DFT results

At the PET-MAD-S 1.6+D3(BJ) (machine-learned potential) level, the (100) surface of RbAuSeS2 (space group C2/c) (12.1 Å film) shows a specific surface energy of 0.32 J/m².
At the BLYP level, the (10-10) surface of Rb2NaP (space group P63/mmc) (9.1 Å film) shows a specific surface energy of 0.27 J/m².
According to SCAN+rVV10, the (100) surface of Cu8P (space group I4/mmm) (7.6 Å film) (remark: doubtful: it includes the strain energy of another functional's geometry) has a specific surface energy of 1.74 J/m².
At the r2SCAN level, the (1 0 0) facet of VWRu (space group P4/nmm, tetragonal) (6.1 Å thick layer) shows a specific surface energy of 3.29 J/m².
According to PBEsol+D3(BJ), the (100) surface of Ga2Al3P5 (space group C2) (4.3 Å film) (remark: doubtful: it includes the strain energy of another functional's geometry) has a specific surface energy of 1.50 J/m².
At the PBEsol level, the (1 0 0) facet of Hf₄Ru₃Ir (space group I4/mmm, tetragonal) (9.1 Å thick layer) shows a specific surface energy of 2.23 J/m².
According to PBEsol, the (100) surface of Cs2VOF5 (space group I4mm) (6.2 Å film) has a specific surface energy of 0.12 J/m².
At the r2SCAN level, the (0 1 0) facet of Cd₃STe₂ (space group Imm2, orthorhombic) (13.3 Å thick layer) shows a specific surface energy of 0.26 J/m².
According to HSE06, the (1 0 0) facet of PtPd₆Au₂ (space group C2/m, monoclinic) (16.7 Å thick layer) (remark: doubtful: it includes the strain energy of another functional's geometry) has a specific surface energy of 1.44 J/m².
At the HISS level, the (10-10) facet of Y₆AlTe₂ (space group P-62m, hexagonal) (14.2 Å thick layer) (remark: doubtful: it includes the strain energy of another functional's geometry) shows a specific surface energy of 0.64 J/m².
According to SevenNet-l3i5 (machine-learned potential), the (1 0 0) facet of Au₉Sn (space group C2/m, monoclinic) (9.3 Å thick layer) has a specific surface energy of 0.76 J/m².
According to MACE-MPA-0 (machine-learned potential), the (1 0 0) facet of BaCuBi (space group I4₁md, tetragonal) (9.4 Å thick layer) has a specific surface energy of 0.59 J/m².